Simulation summary

We ran PBEsol on rhombohedral ordered YTe₀.₅S₀.₅(112̄0) in R3m (7.9 Å thick layer) and found that its surface energy per unit area is 1.11 J/m². We ran PBEsol on the neutral point defect Va_{Cd} in trigonal CdS₃SeZn₃ in P3m1 (32-site supercell, all Δμ = 0 relative to the elemental phases) and found that its formation energy is 3.37 eV. We ran r2SCAN on the (100) surface of YSc2N3 in P4/nmm (8.2 Å film) and found that its CBM depth below vacuum is 2.80 eV. When monoclinic Al₄Au₃Pd in Cc is calculated with r2SCAN, the average DOS within approximately ±0.4 eV of the Fermi level is 0.186 states/eV per atom. When the point defect Au_{Zn} (site 3 of 3) in monoclinic ordered Hg₀.₄Zn₀.₆S in Cm (1 of 9 replaced) is calculated with HSE06, the theoretical widest band gap in the vicinity of the Fermi level is 1.439 eV and the theoretical electronic gap between occupied and empty levels is 0.000 eV. We ran r2SCAN on the point defect N_{Sb} in trigonal indium antimonide in P3m1 (1 of 18 replaced) and found that its length of lattice vector a is 4.560 angstrom, its length of lattice vector c is 7.508 angstrom, its average distance from the dopant site to its 4 nearest neighbors is 2.267 angstrom and its atomic volume change ΔΩ/Ω0 is -3.984 %. We ran HSE06 on the point defect Al_{Cu} in triclinic CuF₆Pb in P1̄ (1 of 4 replaced) and found that its ΔE_sub is -7.13 eV. We ran WC+SOC on B2 CuPd in Pm3̄m (remark: doubtful: the average over energy may be far from the value at the Fermi level itself, and can even change the other way) and found that its average DOS within approximately ±0.4 eV of the Fermi level is 1.150 states/eV per atom. We ran PBEsol on the (11-20) surface of HgZn3S4 in P3m1 (7.7 Å film) and found that its CBM depth below vacuum is 4.14 eV. We ran r2SCAN on orthorhombic Fe₃InPbSn in Amm2 and found that its net spin moment is 1.19 Bohr magnetons per atom. We ran WC on the (101) surface of HfTiSi in P4/nmm (9.9 Å film) and found that its theoretical band gap is 0.00 eV. We ran HSE06 on triclinic copper tungstate(1 1 0) (10.3 Å thick layer) (remark: not the ground state) and found that its maximum site-projected spin moment is 0.789 Bohr magnetons. When In3Ga2N2Sb3 in C2 is calculated with PBEsol, the theoretical band gap is 0.00 eV. When the point defect Ga_{In} in chalcopyrite silver indium selenide (1 of 10 replaced) is calculated with r2SCAN, the ΔE_sub is 0.01 eV. We ran HISS on the (11-20) surface of O3-NaTiS2 in R-3m (6.9 Å film) (remark: doubtful) and found that its theoretical band gap is 0.78 eV. We ran PET-MAD-S 1.6 (machine-learned potential) on the point defect Hg_{Al} (11-fold site) in trigonal Al₁₃Ba₇ in P3̄m1 (1 of 26 replaced) and found that its ΔE_sub is -0.20 eV. We ran r2SCAN+D4 on a two-dimensional (2D) nanosheet of monoclinic gallium monochloride in C2/m (1 ML) and found that its conduction-band effective mass is 0.10 m_e. We ran PBEsol on monoclinic CrMo₄Nb in P2/m and found that its bulk modulus K is 257 GPa. When the point defect Nb_{Re} in monoclinic O₃ReSr in C2/m (1 of 6 replaced) is calculated with HSE06, the theoretical widest band gap in the vicinity of the Fermi level is 1.791 eV, the theoretical electronic gap between occupied and empty levels is 1.791 eV, the total spin moment ms of the cell is 2 Bohr magnetons and the maximum site-projected spin moment is 0.727 Bohr magnetons. When the point defect As_{Ti} in tetragonal Au₂Ti in I4/mmm (1 of 9 replaced) is calculated with PBEsol, the average DOS within approximately ±0.4 eV of the Fermi level is 0.672 states/eV per atom, the near-EF spin polarization is 8.77 %, the total spin moment ms of the cell is 1.194 Bohr magnetons and the maximum site-projected spin moment is 0.226 Bohr magnetons. When trigonal Nb₂Se₃ in P3m1 is calculated with PET-OMAD-S (machine-learned potential) (remark: doubtful: it includes the strain energy of another functional's geometry), the heat of formation is -0.88 eV per atom. When the point defect Ge_{As} (site 2 of 3) in orthorhombic As₅Ga₈PSb₂ in Pmm2 (1 of 10 replaced) is calculated with r2SCAN, the ΔE_sub is 1.25 eV. When hexagonal As₂AuHf₆ in P6̄2m is calculated with r2SCAN, the theoretical band gap is 0.00 eV. When orthorhombic NbPd₂ in Immm is calculated with vdW-DF3-opt1, the average DOS within approximately ±0.4 eV of the Fermi level is 0.646 states/eV per atom. When the neutral point defect Cᵢ in tetragonal Ag₂MgSn in P4/mmm (32-site supercell, all Δμ = 0 relative to the elemental phases) is calculated with r2SCAN+SOC (remark: doubtful: it includes the strain energy of another functional's geometry), the formation energy is 3.40 eV. We ran LDA on Pb8Sn2Se3S3Te4 in Amm2 (remark: doubtful: it includes the strain energy of another functional's geometry) and found that its heat of formation is -0.47 eV per atom. We ran r2SCAN on tetragonal AgGa₅Mg₄ in P4/mmm and found that its length of lattice vector a is 3.013 angstrom, its length of lattice vector c is 19.89 angstrom, its mass per unit volume is 5.094 g/cm^3, its mean NN distance is 2.902 angstrom and its shortest nearest-neighbor distance is 2.851 angstrom. When a (100)-oriented slab of AgPd₈ (approximately 8 Å thick, {110} in cubic notation, with gold replacing the outermost palladium) is calculated with MVS, the workfunction is 4.82 eV. When orthorhombic triiron boride in Pnma is calculated with PBEsol, the net spin moment is 1.23 Bohr magnetons per atom. We ran PBEsol on rhombohedral In₄MgMnSe₈ in R3m (remark: doubtful) and found that its net spin moment is 0.34 Bohr magnetons per atom. We ran r2SCAN on tetragonal copper aluminate in I4₁/amd (remark: doubtful: it relaxed to a cell whose proportions differ from the given one's by over 8%) and found that its average DOS within approximately ±0.4 eV of the Fermi level is 0.125 states/eV per atom, its near-EF spin polarization is -92.30 % and its maximum site-projected spin moment is 0.714 Bohr magnetons. We ran HSE06 on tetragonal CoSn₄(1 1 0) in I4₁/acd (6.5 Å thick layer) and found that its average DOS within approximately ±0.2 eV of the Fermi level is 0.491 states/eV per atom.